Calculated properties

Crystal, Symmetry, Method, Bulk modulus K [GPa]
KLuSn₂O₆, P4/mmm, MACE-MPA-0 (machine-learned potential), 152